Computed values

compound  system  method  remark  result
organosilica glass (SiCOH) with Si:CH3 = 3:1 (model composition Si30C10O55H30)  reaction Si-O + H2O → Si-OH + H-O of one molecule with one Si-O bond, at one 1.63 Å bond picked for a low product, with the attacked Si bonded to 3 O and 1 C, and the leaving O to 2 Si at an angle of 151° to the bond, with the molecule beside it, before it reacts  r2SCAN+rVV10  the glass is a bond-switching model  distance between the attacked Si and the leaving O 1.64 angstrom; r(Si_attacked–O_molecule) 2.47 angstrom; internuclear distance r from the transferred H to the O of the attacking molecule 0.97 angstrom; distance of the transferred hydrogen atom from the leaving oxygen atom 2.52 angstrom
OSG (SiCOH) with a Si-CH2-Si to Si-O-Si ratio of 1:3 (Si32C16O48H32 cell)  reaction Si-O + HCl → Si-Cl + H-O of one molecule with one Si-O bond, at one 1.63 Å bond picked for a low product, with the attacked Si bonded to 3 O and 1 C, and the leaving O to 2 Si at an angle of 148° to the bond, in the product  r2SCAN+rVV10  the glass is a bond-switching model  distance between the attacked Si and the leaving O 3.62 angstrom; r(Si_attacked–Cl_molecule) 2.06 angstrom; internuclear distance r from the transferred H to the Cl of the attacking molecule 2.90 angstrom; distance of the transferred hydrogen atom from the leaving oxygen atom 0.97 angstrom
OSG network (SiCOH) of composition Si27C18O45H54 with 1.5 silicon atoms per CH3 group  reaction Si-O + HCl → Si-Cl + H-O of one molecule with one Si-O bond, final state, one representative site with initial d(Si–O) = 1.62 Å and ∠Si–O–Si = 145°, attacked Si neighbors 4 O, leaving O neighbors 2 Si  r2SCAN+rVV10  the glass is a bond-switching model  distance between the attacked Si and the leaving O 3.45 angstrom; r(Si_attacked–Cl_molecule) 2.07 angstrom; internuclear distance r from the transferred H to the Cl of the attacking molecule 2.21 angstrom; distance of the transferred hydrogen atom from the leaving oxygen atom 0.97 angstrom
amorphous SiO2  reaction Si-O + HCl → Si-Cl + H-O of one molecule with one Si-O bond, at one 1.61 Å bond picked as typical, with the attacked Si bonded to 4 O, and the leaving O to 2 Si at an angle of 158° to the bond, with the molecule beside it, before it reacts  r2SCAN+rVV10  a learned potential made the glass  distance between the attacked Si and the leaving O 1.61 angstrom; r(Si_attacked–Cl_molecule) 3.54 angstrom; internuclear distance r from the transferred H to the Cl of the attacking molecule 1.29 angstrom; distance of the transferred hydrogen atom from the leaving oxygen atom 2.69 angstrom
P2O5-SiO2 glass with an atomic ratio Si:P of 8:1 (model composition Si32P4O74)  reaction Si-O + HBr → Si-Br + H-O of one molecule with one Si-O bond, at one 1.63 Å bond picked for a low product, with the attacked Si bonded to 4 O, and the leaving O to 2 Si at an angle of 137° to the bond, at the transition state  r2SCAN+rVV10  the glass is a bond-switching model  distance between the attacked Si and the leaving O 1.79 angstrom; r(Si_attacked–Br_molecule) 2.69 angstrom; internuclear distance r from the transferred H to the Br of the attacking molecule 2.27 angstrom; distance of the transferred hydrogen atom from the leaving oxygen atom 1.02 angstrom
OH-containing amorphous SiO2 (OH/Si molar ratio 1/6, cell composition Si36O75H6)  reaction Si-O + NH3 → Si-NH2 + H-O of one molecule with one Si-O bond, product state for one 1.64 Å Si–O bond chosen for a low-energy transition state, attacked Si bonded to 4 O, leaving O bonded to 2 Si with a bond angle of 120°  r2SCAN+rVV10  the glass is a bond-switching model  distance between the attacked Si and the leaving O 3.15 angstrom; r(Si_attacked–N_molecule) 1.71 angstrom; internuclear distance r from the transferred H to the N of the attacking molecule 1.62 angstrom; distance of the transferred hydrogen atom from the leaving oxygen atom 1.01 angstrom
fluorosilicate glass (SiOF) with 7% F (modelled as Si36F8O68)  reaction Si-O + HF → Si-F + H-O of one molecule with one Si-O bond, at one 1.62 Å bond picked for a low transition state, with the attacked Si bonded to 1 F and 3 O, and the leaving O to 2 Si at an angle of 122° to the bond, with the molecule beside it, before it reacts  r2SCAN+rVV10  the glass is a bond-switching model  distance between the attacked Si and the leaving O 1.61 angstrom; r(Si_attacked–F_molecule) 4.25 angstrom; internuclear distance r from the transferred H to the F of the attacking molecule 0.95 angstrom; distance of the transferred hydrogen atom from the leaving oxygen atom 3.23 angstrom
B/P co-doped amorphous silica (3 B and 2 P per 14 Si, Si28B6P4O75 supercell)  reaction Si-O + NH3 → Si-NH2 + H-O of one molecule with one Si-O bond, at one 1.66 Å bond picked for a low transition state, with the attacked Si bonded to 4 O, and the leaving O to 1 P and 1 Si at an angle of 123° to the bond, in the product  r2SCAN+rVV10  the glass is a bond-switching model; other bonds change too  distance between the attacked Si and the leaving O 3.03 angstrom; r(Si_attacked–N_molecule) 1.68 angstrom; internuclear distance r from the transferred H to the N of the attacking molecule 3.57 angstrom; distance of the transferred hydrogen atom from the leaving oxygen atom 1.00 angstrom